First-principles data

We ran r2SCAN+D3(BJ) on PtPS (space group P2₁3, #198) and found that its formation energy from the elements is -0.58 eV atom⁻¹.
When an arsenic substitutional on sulfur (site 6 of 6) in NbSnS₃Se (space group P3m1, #156) (sublattice concentration 1/18) is calculated with optB88-vdW, the N(E) within ~0.4 eV of EF is 0.349 states/eV per atom.
We ran GGA-PBEsol on the (110) surface of FePdNi4 (space group C2/m) (9.6 Å film) and found that its average nearest-neighbour interatomic distance is 2.413 Å, its film thickness (nucleus to nucleus) is 8.275 Å and its minimum distance between any two atoms is 2.365 Å.
We ran HSE06 on Sr₆Rh₂Ag(112̄0) surface (space group P3̄1m, #162) (3.7 Å thick) and found that its N(E) within ~0.2 eV of EF is 0.592 states/eV per atom.